Calculated properties

We ran revTPSS on OTi₆ (Cmmm) and found that its density of states within about 0.2 eV of the Fermi level is 0.750 states/eV per atom.

When F₂Rb (I4/mmm) (+3% uniaxial strain along [100], other dimensions held) is calculated with LDA (VWN), the density of states within about 0.2 eV of the Fermi level is 1.376 states/eV per atom and the mean Fermi velocity is 1.260 10⁵ m/s.

We ran optB86b-vdW on Al₄CuPtY₂ (Amm2) (on the lattice of Sc2PtCuAl4) and found that its density of states within about 0.2 eV of the Fermi level is 0.281 states/eV per atom.

When MoNbP₃V (R3) (+1.6% biaxial strain in the (0001) plane, other dimensions held) is calculated with DFT-r2SCAN, the density of states within about 0.2 eV of the Fermi level is 0.500 states/eV per atom, the energy relative to the unstrained cell is 8.793 meV/atom and the mean in-plane stress, positive in tension is 5.881 GPa.

When Hf2NbN2 (R3m) is calculated with DFT-HSE06, the density of states within about 0.2 eV of the Fermi level is 0.255 states/eV per atom.

We ran DFT-r2SCAN on Ti₂V (P3̄m1) and found that its density of states within about 0.2 eV of the Fermi level is 1.811 states/eV per atom, its mean Fermi velocity is 2.231 10⁵ m/s, its Drude plasma energy (mean over directions) is 4.633 eV, its Drude plasma energy (in the basal plane) is 4.172 eV, its Drude plasma energy (along c) is 5.438 eV and its resistivity times mean free path, ρλ (mean over directions) is 6.459 10⁻¹⁶ Ω m².

We ran DFT-PBEsol on Nb3Co (Fm-3m) and found that its density of states within about 0.2 eV of the Fermi level is 0.850 states/eV per atom, its mean Fermi velocity is 3.051 10⁵ m/s, its shear modulus (Hill average) is 82.27 GPa, its Young's modulus (Hill average) is 217.2 GPa, its elastic constant C11 is 337.9 GPa and its elastic constant C12 is 132.7 GPa.

We ran DFT (LDA) on AlNbW (I4mm) and found that its density of states within about 0.2 eV of the Fermi level is 0.494 states/eV per atom and its mean Fermi velocity is 4.046 10⁵ m/s.